formula, system, method, remark, q_Bader summed over the atoms from the gas (adsorbed product state) [e]
(101)-oriented α-cristobalite SiO2 with 4.9 single surface silanol groups per square nanometer, "etch step (*O)2Si(OH)2 + H2O(g) → (*O)Si(OH)3 + *OH (H2O breaking the Si-O back bond, with a neighbouring group of the surface as the proton's relay; once the site has reacted with 1 H2O), 1.63 nm² cell", r2SCAN+rVV10, the product has a lower form; charges from the smooth valence density, -0.13
β-Si3N4(0001) with 6.0 OH and 6.0 NH per nm², "etch step (*N)2(*NH)SiF + HCl(g) → (*N)2SiClF···*NH2 (HCl adding across the Si-N back bond (to *NH)), 1.50 nm² cell", r2SCAN+rVV10, "the surface is metastable, as it has a lower form; charges from the smooth valence density", -0.22